{"formula": "gas-phase dissociative electron attachment e⁻ + SiHMe3 → SiHMe2⁻ + CH3", "xc": "B2GP-PLYP-D3(BJ)//ωB97X-D3(BJ)", "remark": "not checked against measurements", "thermochemical threshold energy at 0 K [eV]": 2.96}
{"formula": "the gas-phase dissociative electron attachment e⁻ + SnCl4(SMe2) → SnCl4⁻ + Me2S", "xc": "B2GP-PLYP-D3(BJ)//ωB97X-D3(BJ)", "remark": "not checked against measurements", "thermochemical threshold energy at 0 K [eV]": -1.90}
{"formula": "gas-phase dissociative electron attachment e⁻ + CNMe → CH2NC⁻ + H", "case": "parent molecule: methyl isocyanide", "xc": "ωB97M-V//ωB97X-D3(BJ)", "remark": "not checked against measurements", "thermochemical threshold energy at 0 K [eV]": 2.97}
{"formula": "gas-phase dissociative ionization e⁻ + MoCp2F → MoCp2 + F⁺ + 2 e⁻", "xc": "PBE0-D3(BJ)//ωB97X-D3(BJ)", "remark": "not checked against measurements", "thermochemical threshold energy at 0 K [eV]": 21.78}
{"formula": "IrCl(CO)2⁻ formation from gaseous IrCl(CO)3 by electron-induced dipolar dissociation with loss of CO⁺", "xc": "PBE0-D3(BJ)//ωB97X-D3(BJ)", "remark": "not checked against measurements", "thermochemical threshold energy at 0 K [eV]": 13.46}
{"formula": "gas-phase dissociative electron attachment e⁻ + HfCpF3 → HfF3 + Cp⁻", "xc": "B2GP-PLYP-D3(BJ)//ωB97X-D3(BJ)", "remark": "not checked against measurements", "thermochemical threshold energy at 0 K [eV]": 2.65}
{"formula": "the gas-phase dissociative ionization e⁻ + Co(CO)2(NO)(N2) → Co(CO)2(N2) + NO⁺ + 2 e⁻", "xc": "PBE0-D3(BJ)//ωB97X-D3(BJ)", "remark": "not checked against measurements", "thermochemical threshold energy at 0 K [eV]": 11.37}
{"formula": "gas-phase dissociative ionization e⁻ + SiI(OMe) → Si(OMe)⁺ + I + 2 e⁻", "xc": "CCSD(T)//ωB97X-D3(BJ)", "remark": "not checked against measurements", "thermochemical threshold energy at 0 K [eV]": 9.29}
{"formula": "the gas-phase dissociative electron attachment e⁻ + Cu(allyl)2 → Cu(allyl)⁻ (rearranged) + allyl", "xc": "r²SCAN-D4//ωB97X-D3(BJ)", "remark": "not checked against measurements", "thermochemical threshold energy at 0 K [eV]": 1.01}
{"formula": "ionizing electron–Bi(OH)3 collision producing Bi(OH)2 + OH⁺ + 2e in the gas phase", "xc": "PBE0-D3(BJ)//ωB97X-D3(BJ)", "remark": "not checked against measurements", "thermochemical threshold energy at 0 K [eV]": 16.24}
{"formula": "gas-phase dissociative electron attachment e⁻ + RuMeCl → RuCl + CH3⁻", "xc": "B2GP-PLYP-D3(BJ)//ωB97X-D3(BJ)", "remark": "not checked against measurements; a ground state's spin is unsure", "thermochemical threshold energy at 0 K [eV]": 2.21}
{"formula": "electron-impact dissociative attachment of WOBr2 gas forming WOBr and Br⁻", "xc": "r²SCAN-D4//ωB97X-D3(BJ)", "remark": "not checked against measurements; a ground state's spin is unsure", "thermochemical threshold energy at 0 K [eV]": 0.81}